Computed values

At the DFT (r2SCAN) level, Ti2OsIr2Ge2 (F-43m) shows a compression modulus of 224 GPa.